compound & system & theory & remark & overall reaction energy per atom removed [eV] \\
\hline
non-crystalline AlF$_{3}$ & reaction Al* + 3 F* + 2 Zn(C2H5)2(g) → Al vacancy + AlF(C2H5)2(g) + 2 ZnF(C2H5)(g) at a top Al atom (originally bonded to 5 F), in-plane supercell area: 1.39 nm2 & rev-vdW-DF2//r2SCAN+rVV10 & r2SCAN+rVV10 missed its lab check on which materials etch; one site of one small amorphous model & 4.96 \\
clean w-ZnO(10$\bar{1}$0) & reaction Zn* + 2 CH3OH(g) → Zn vacancy holding 2 H + Zn(OCH3)2(g) at a top Zn atom (originally bonded to 3 O), in-plane supercell area: 1.34 nm2 & HSE06-D3(BJ)//r2SCAN+rVV10 & r2SCAN+rVV10 missed its lab check on which materials etch & 1.06 \\